Calculated properties

Formula & Symmetry & Case & Theory & Remark & Result \\
\hline
ordered Hf$_{0.5}$Zr$_{0.5}$MoSi & Pmn2$_1$, no. 31 & - & MS0 & - & calculated E$_{gap}$ 0.00 eV \\
TaTiSi$_3$C$_5$ & Cm, no. 8 & - & r2SCAN meta-GGA & - & enthalpy of formation -0.16 eV/atom \\
Rb$_2$NaCrI$_6$ & P-3m1, no. 164 & - & SevenNet-l3i5 (machine-learned potential) & without LO-TO splitting & highest-frequency Γ mode without LO–TO splitting 212 cm⁻¹ \\
In$_2$GaP$_2$As & Immm, no. 71 & - & r2SCAN meta-GGA & - & enthalpy of formation -0.06 eV/atom \\
ordered Cd$_{0.5}$Zn$_{0.25}$Hg$_{0.25}$Te & Pmm2, no. 25 & - & DFT-LDA & - & calculated E$_{gap}$ 0.21 eV \\
Mn$_4$NiGa$_5$ & P4/mmm, no. 123 & constrained to the Mn$_4$NiAl$_5$ lattice & LAK & - & magnetization M 1.25 Bohr magnetons per atom \\
VZr$_3$Se$_5$Te$_3$ & P3m1, no. 156 & - & HSE03 & - & calculated E$_{gap}$ 0.00 eV \\
LuScMn$_4$C$_4$ & F222, no. 22 & - & DFT-LDA & - & mean density of states in a window of roughly ±0.2 eV centred on E$_F$ 0.751 states/eV per atom \\
carbon ditelluride & R-3m, no. 166 & - & OFR2 & - & calculated E$_{gap}$ 1.39 eV \\
Ti3NiTe6 & R-3 & - & DFT (PBEsol) & - & elastic stiffness c33 109.7 GPa; elastic stiffness c44 47.99 GPa; Poisson's ratio ν$_H$ in the Hill approximation 0.245; longitudinal wave velocity of the polycrystalline aggregate 4.045 km/s; polycrystalline shear wave velocity 2.351 km/s; Θ$_D$ (elastic) 274.4 K \\
CrVO4-type PVO$_4$ & - & ↑↓↑↓ spin order & optPBE-vdW & - & magnetization M 0.00 Bohr magnetons per atom \\
ordered Cd$_{0.2}$Zn$_{0.8}$S$_{0.4}$Se$_{0.6}$ & Imm2, no. 44 & -1% biaxial strain parallel to (100) & DFT (PBEsol) & - & calculated minimum direct band gap 1.246 eV \\
In4Sn4BiSb3 & Pm & - & PET-MAD-S 1.6 (machine-learned potential) & - & average volume per atom 30.1 A^3/atom \\
ordered Mg$_{0.5}$Zn$_{0.5}$La$_2$Ag & R-3m, no. 166 & uniaxial [0001] strain of +1% & DFT (PBEsol) & - & mean density of states in a window of roughly ±0.2 eV centred on E$_F$ 1.131 states/eV per atom; elastic strain energy 0.597 meV/atom; σ$_{uniaxial}$ (tensile > 0) 0.697 GPa \\
LaSeO & Cmce, no. 64 & - & HSE06 hybrid DFT & - & calculated E$_{gap}$ 1.42 eV \\
ordered LaNiSn$_{0.5}$Si$_{0.5}$As & P4mm, no. 99 & +1% biaxial strain parallel to (001) & r2SCAN meta-GGA & - & out-of-plane strain normal to (001) -0.882 % \\
Pd2Si5GeP4 & P1 & -1.5% uniaxial strain along [010] & HSE06 hybrid DFT & - & longest Si–neighbour distance in the first coordination sphere 2.457 Å; average transverse strain 0.416 % \\
MnCo$_3$Al$_2$Ga$_2$ & P4/mmm, no. 123 & P4/mmm-ordered, unlike-pair fraction 8% & DFT (PBEsol) & - & enthalpy of formation -0.41 eV/atom \\
SrIn$_2$SnO$_6$ & R-3, no. 148 & -0.5% biaxial strain parallel to (0001) & DFT (PBEsol) & - & m$_e$* 0.33 m_e \\
Mg$_2$GeS$_4$ & Fd-3m, no. 227 & - & HSE06 hybrid DFT & - & m$_e$* 0.18 m_e \\
IrCo$_8$ & I4/mmm, no. 139 & pressurized to 4 GPa & PBEsol+DMFT & - & maximum dynamically screened moment of a d shell in the paramagnetic state 0.553 μB; highest instantaneous on-site magnetic moment of the d electrons 1.571 μB; quasiparticle mass enhancement 1.859 \\
C$_7$H$_9$NO$_2$S & P1, no. 1 & pressurized to 1 GPa & r²SCAN+D3(BJ) & doubtful: the cell isn't fully relaxed & m$_e$* 2.02 m_e \\
Hf$_3$InC & Cmcm, no. 63 & - & PET-OMat-S (machine-learned potential) & - & enthalpy of formation -0.56 eV/atom \\
ScHfBi & P4/nmm, no. 129 & - & HSE06 hybrid DFT & - & mean density of states in a window of roughly ±0.2 eV centred on E$_F$ 0.570 states/eV per atom \\